Simulation summary

According to r²SCAN+U, ZnInTiF6 in C2/c has an electrons per atom (filled shells, Ti 3d) of 1.9, a band centre from the valence band top (filled shells, Ti 3d) of -3.49 eV, an electrons per atom (filled shells, F 2p) of 5.7 and a band centre from the valence band top (filled shells, F 2p) of -5.79 eV.

At the r²SCAN level, BaSrAg3 in No. 63 shows a shear modulus of 15.4 GPa, a Young's modulus of 40.0 GPa, a Poisson ratio of 0.30, a density of 5.95 g/cm³, a hydrostatic bulk modulus of 32.8 GPa and a universal anisotropy index of 0.24.

According to r²SCAN, Nb3BAs in No. 63 has a quadrupole coupling size (As) of 38.6 MHz and a highest NQR line (As) of 19.3 MHz.

At the r²SCAN level, FeRu5Al6 in No. 71 shows a mean Bader basin volume (Fe) of 13.9 Å³, a mean Bader basin volume (Ru) of 22.8 Å³ and a mean Bader basin volume (Al) of 5.3 Å³.

At the r²SCAN+rVV10 level, Rb2CaPaSe4 in No. 10 shows a volume of 31.4 Å³ per atom.

According to r²SCAN, Nb3SnB2 in No. 194 has an electrons per atom (filled shells, Nb 4d) of 4.1, a band centre from the Fermi level (filled shells, Nb 4d) of -2.88 eV, an electrons per atom (filled shells, Sn 5s) of 1.3, a band centre from the Fermi level (filled shells, Sn 5s) of -7.88 eV, an electrons per atom (filled shells, Sn 5p) of 2.6 and a band centre from the Fermi level (filled shells, Sn 5p) of -3.44 eV.

According to r²SCAN+rVV10, C8H24FeGe4N2S10 in No. 82 has an elastic constant (C16) of -0.5 GPa.

According to r²SCAN, Ba3Pd7Cu2 in R-3m has a colour CIELAB (L*) of 78, a colour CIELAB (a*) of 0.00, a colour CIELAB (b*) of 0.00 and a colour CIELAB (C*) of 0.00.

According to r²SCAN, HfTaC2 in No. 123 has a wavelength (dip in reflectance) of 550 nm and a reflectance (dip in reflectance) of 26 %.

According to r²SCAN, Gd3AlO in No. 221 has a nearest neighbours (Gd–O) of 2.39 Å and a nearest neighbours (Gd–Al) of 3.38 Å.

At the r²SCAN level, FePd2Au in No. 123 shows a nearest neighbours (Fe–Pd) of 2.75 Å and a nearest neighbours (Pd–Au) of 2.75 Å.

According to r²SCAN, BaMo2TeO9 in P21 has a mean Bader basin volume (Ba) of 23.8 Å³, a mean Bader basin volume (Mo) of 9.0 Å³, a mean Bader basin volume (Te) of 17.2 Å³ and a mean Bader basin volume (O) of 14.0 Å³.

According to r²SCAN, Na5Co2S4Br in No. 107 has a gap slope with pressure of -26.5 meV/GPa, a calculated gap slope with log volume of 0.95 eV, a calculated least direct gap slope with log volume of 0.78 eV, a log moment slope with log volume of 0.27 and a hydrostatic bulk modulus of 36.0 GPa.

At the HSE06 level, LaHCl2 in No. 194 shows a calculated least direct gap of 5.69 eV and a calculated band gap with spin-orbit coupling of 5.69 eV.

According to HSE06, NaLi2RhCl6 in No. 146 has a calculated band gap of 3.47 eV.

At the r²SCAN+rVV10 shifted to the HSE06 gap level, C3F4 in No. 60 shows an onset of direct absorption at 1 per μm of 7.64 eV, a calculated onset above band gap of 0.99 eV, an onset of direct absorption at 10 per μm of 7.93 eV, a direct absorption at 589 nm of 0.00 per μm and an efficiency of an ideal solar cell 0.5 μm thick by direct absorption of 0.0 %.